With HSE06-D3(BJ)//r2SCAN+rVV10 with a ωB97M-V cluster correction, we obtain for the etch step (*Ge)SiF3 + *Ge-F → *Ge + *Ge + SiF4(g) (SiF4 leaving, with a neighbour's F; once the site has reacted with 2 F2; Ge in place of two of the site's Si neighbours) on dimer-reconstructed Si(100)-(2×1) surface with each dimer atom capped by one F (cell area 1.18 nm²) (remark: r2SCAN+rVV10 missed its lab check on barriers) an activation energy E$_a$ of 0.65 eV and a reverse reaction barrier with the products still adsorbed of 0.94 eV.
With r2SCAN+rVV10, we obtain for the reaction Br* + H* → HBr(g) (recombinative desorption) at two bonded surface atoms (Si-Br and Ge-H) on hydrogen-passivated silicon (110) surface outside the reaction site (surface supercell of 1.25 nm²) (remark: this method missed its lab check on barriers) a reaction barrier of 2.40 eV, a reverse activation barrier measured from the adsorbed final state of 0.01 eV and an effective energy barrier including the desorption step (largest climb from any state to any later state) of 2.74 eV.
Calculations on the etch step (*N)2(*NH)Si(OH) + HF(g) → (*N)2(*NH)SiF + H2O(g) (HF replacing OH, with a neighbouring group of the surface as the proton's relay) on β-Si3N4(0001) with 6.0 OH and 6.0 NH per nm² (1.50 nm² cell) with HSE06-D3(BJ)//r2SCAN+rVV10 with a ωB97M-V cluster correction (remark: r2SCAN+rVV10 missed its lab check on barriers; a higher saddle may lie on the way; the saddle covers only a later part of the step; the surface is metastable, as it has a lower form) yield an activation energy E$_a$ with respect to the adsorbed reactant state of 1.89 eV and a ΔE$_{TS}$ vs. isolated reactants of 1.37 eV.
With r2SCAN+rVV10, we obtain for the reaction O-AlMe2* + H → O-AlMe* + CH4 (ligand's removal by a hydrogen atom; following O-H* + AlMe3 → O-AlMe2* + CH4; the grafted Al is bonded to one O and one OH of the surface) on α-cristobalite SiO2(101) with 4.9 single silanols per nm² (1.63 nm² cell) (remark: not checked against measurements) an energy barrier measured from the adsorbed state of 0.65 eV, an energy of the transition state above the separated reactants of 0.56 eV, a reverse activation barrier measured from the adsorbed final state of 1.73 eV and an effective energy barrier including the desorption step (largest climb from any state to any later state) of 0.65 eV.
Calculations on the reaction O-H* + MoO2Br2 → O-MoO2Br* + HBr on non-crystalline TiO$_2$ with 4.1 surface OH groups per square nanometer (supercell area of 1.46 nm²) with rev-vdW-DF2//r2SCAN+rVV10 (remark: r2SCAN+rVV10 missed its lab check on barriers; a higher saddle may lie on the way; a lower path may exist; one patch of a glass that a learned potential made) yield a reaction barrier from the adsorbed state of 0.43 eV and a saddle-point energy relative to the isolated reactants of -0.57 eV.
With HSE06-D3(BJ)//r2SCAN+rVV10, we obtain for the reaction Cl* + H* → HCl(g) (recombinative desorption) at two neighbouring top atoms (Ge-Cl and Ge-H) on otherwise H-covered Ge(111) (1.25 nm² cell) (remark: r2SCAN+rVV10 missed its lab check on barriers; no saddle was found) a reaction barrier of 2.42 eV.
Calculations on the reaction Si2H6(g) → SiH3* + SiH3* (dissociative adsorption; SiH3 goes to the C atom and SiH3 to the Si atom) at an atom of a step's edge and a top atom bonded to it (bare Si and bare C) on otherwise H-covered 4H-SiC(000-1) with bilayer steps (2.62 nm² cell) with RPBE//r2SCAN+rVV10 (remark: r2SCAN+rVV10 missed its lab check on barriers) yield an energy barrier measured from the adsorbed state of 0.07 eV, an energy of the transition state above the separated reactants of 0.37 eV and an effective energy barrier (largest climb from any state to any later state on the path) of 0.37 eV.
Calculations on the reaction PH2(tBu) → PH(tBu)* + H* (PH2(tBu) = (tert-butyl)phosphine) on non-crystalline Al$_2$O$_3$ with 7.2 surface OH groups per square nanometer (supercell area of 1.11 nm²) with ωB97M-V//r2SCAN+rVV10 (remark: r2SCAN+rVV10 missed its lab check on barriers; one patch of a glass that a learned potential made; the slab has a lower form) yield a reaction barrier from the adsorbed state of 2.64 eV and a saddle-point energy relative to the isolated reactants of 1.69 eV.
Calculations on the etch step *GaCl + *N + HF(g) + HF(g) → *GaCl-F + *N-H + HF(g) (HF splitting its H-F bond over GaCl and N, with a second HF as the proton's relay) on GaN(0001), with three Cl for every four top Ga atoms (N site with initial N–Ga bond lengths of 1.93, 1.94, 1.95 and 1.98 Å, cell area 1.05 nm²) with HSE06-D3(BJ)//r2SCAN+rVV10 (remark: not checked against measurements; a higher saddle may lie on the way; other bonds change too; the polar slab has an unscreened field; the saddle covers only a later part of the step) yield an energy barrier from the adsorbed state of 1.88 eV, a ΔE$_{TS}$ (relative to the separated reactants) of 0.99 eV and an overall activation barrier including product desorption (maximum energy increase from any state to a subsequent one) of 1.88 eV.
With RPBE//r2SCAN+rVV10, we obtain for the reaction CHO2* → H* + CO2 at a full inhibitor layer of HCOOH (bound by HCOOH → CHO2* + ½ H2; 7.2 per nm²) on pristine Mo(110) (supercell area of 1.54 nm²) (remark: r2SCAN+rVV10 missed its lab check on layers' densities and losses; a higher saddle may lie on the way) an activation energy barrier of 1.42 eV.
With HSE06-D3(BJ)//r2SCAN+rVV10, we obtain for the reaction O-H* + WF6 → O-WF5* + HF (first ligand exchange) on hydroxylated monoclinic HfO2(001), with 7.6 bridging OH per nm² (simulation cell of area 1.06 nm²) (remark: r2SCAN+rVV10 missed its lab check on barriers; a barrierless path may exist; other bonds change too; the saddle may be that of another motion) an activation barrier (from an intermediate) of 0.99 eV, a ΔE$_{TS}$ (vs. separated reactants) of -0.62 eV and a reverse barrier (from an intermediate) of 0.99 eV.
Calculations on the reaction HfCp(OMe)3 → Hf(OMe)3* + C5H5* (HfCp(OMe)3 = (cyclopentadienyl)trimethoxohafnium) on pristine W(110) (supercell area of 1.13 nm²) with r2SCAN+rVV10 (remark: this method missed its lab check on barriers) yield a reaction barrier from the adsorbed state of 1.38 eV and a saddle-point energy relative to the isolated reactants of -2.48 eV.
Calculations on the reaction C6H6N* + H2 → aniline + H* at a full inhibitor layer of aniline (bound by aniline → C6H6N* + ½ H2; 1.9 per nm²) on pristine Ru(0001) (supercell area of 1.57 nm²) with rev-vdW-DF2//r2SCAN+rVV10 (remark: r2SCAN+rVV10 missed its lab check on layers' densities and losses) yield a reaction barrier from the adsorbed state of 0.33 eV, a saddle-point energy relative to the isolated reactants of -0.07 eV, an energy change of reaction from isolated reactants to adsorbed products of -0.86 eV, an overall reaction energy, separated reactants to separated products of 1.58 eV and a by-product desorption energy of 2.44 eV.
With r2SCAN+rVV10, we obtain for the reaction MoOCl3* + H2 → MoHOCl2* + HCl on AlN(0001) with 0.75 ML NH$_2$ and 0.25 ML NH$_3$ on the surface Al atoms, after the reaction N-H* + MoOCl$_4$ → N-MoOCl$_3$* + HCl (supercell area of 1.00 nm²) (remark: not checked against measurements; the polar slab has an unscreened field; the precursor's own reaction is doubtful; the reference surface relaxed to a lower form) a reaction barrier from the adsorbed state of 0.93 eV, a saddle-point energy relative to the isolated reactants of 0.86 eV, an energy change of reaction from isolated reactants to adsorbed products of 0.84 eV, an overall reaction energy, separated reactants to separated products of 1.39 eV and a by-product desorption energy of 0.56 eV.
Calculations on the reaction AcOH → OAc* + H* (by O-H scission; AcOH = acetic acid) on Cu$_2$O(100) surface bearing 5.6 bridging OH groups per nm², representing the native oxide of copper (supercell area of 1.43 nm²) with rev-vdW-DF2//r2SCAN+rVV10 (remark: r2SCAN+rVV10 missed its lab check on barriers) yield a reaction barrier from the adsorbed state of 0.48 eV and a saddle-point energy relative to the isolated reactants of -0.31 eV.
Calculations on the reaction Mo(PhEt)2 → Mo(PhEt)* + PhEt* (Mo(PhEt)2 = bis(ethylbenzene)molybdenum) at a full inhibitor layer of butanal (bound by butanal → C4H7O* + ½ H2; 5.6 per nm²) on bare TiN(100) (1.78 nm² cell) with rev-vdW-DF2//r2SCAN+rVV10 (remark: not checked against measurements; a structure isn't fully relaxed; a surface atom is drawn up, over an unknown barrier; from a constrained structure, not a true saddle; its electronic state is in doubt; the inhibitors move aside, over an unknown barrier) yield a reaction barrier from the adsorbed state of 8.36 eV.